First-principles data

When the Li-H pair (Li_Al–H_i) in wurtzite aluminium nitride (P63mc, No. 186) (charge 0, spin 1/2, about Cs symmetry, nucleus: H with 1 N at 1.01 Å and 1 Li at 1.83 Å, part of the defect, 2.77 Å from the atom with the most spin) is calculated with r2SCAN on HSE06 geometries, the ¹H isotropic hyperfine coupling constant is 1.03 MHz, the ¹H anisotropic hyperfine constant b (A∥ = a + 2b) is 3.06 MHz and the Voronoi spin population of the atom is 0.003 electrons.